DFT results

Formula & Space group & System & Functional & N(E) within ~0.4 eV of E$_{F}$ [states/eV per atom] \\
\hline
niobium tungsten molybdenum sulfide (NbW$_{2}$MoS$_{8}$) & Pmm2 & - & DFT-LDA & 0.227 \\
titanium molybdenum telluride (TiMoTe$_{4}$) & P$\bar{6}$m2 & - & TPSS & 0.403 \\
zirconium titanium carbide (ZrTiC$_{2}$) & R$\bar{3}$m & - & DFT (PBEsol) & 0.166 \\
RuCoAl$_{2}$ intermetallic & R$\bar{3}$m & - & r2SCAN meta-GGA & 0.538 \\
GaInSb2 & Cm & - & r2SCAN+rVV10 & 0.384 \\
zirconium titanium silicide (ZrTiSi$_{4}$) & F222 & point defect V$_\text{Zr}$[0], 36-atom supercell & optB88-vdW & 0.429 \\
hafnium zirconium titanium nitride (HfZrTi$_{2}$N$_{4}$) & P$\bar{1}$ & vanadium at the Ti position, substituted fraction x = 1/8 & DFT-LDA & 0.406 \\
Ti5NbN6 & P-3m1 & - & rev-vdW-DF2 & 0.433 \\